Nb on Mo's site beside O on S's site in free-standing monolayer 2H-MoS2; r²SCAN+rVV10 (remark: not checked against measurements); formation energy when neutral (from bcc Nb, O2 gas, bcc Mo and α-S): -2.04 eV